| Formula | Symmetry | System | Functional | QTAIM charge of the Na atom with the defect in the 0 charge state [e] | QTAIM charge of the Na atom with the defect in the -1 charge state [e] | QTAIM charge of the Na atom with the defect in the -3 charge state [e] |
|---|---|---|---|---|---|---|
| monoclinic ordered Hf₀.₅Zr₀.₅O₂ | No. 4 | Na_Zr center, chemically ordered alloy | r²SCAN | 0.87 | 0.87 | 0.87 |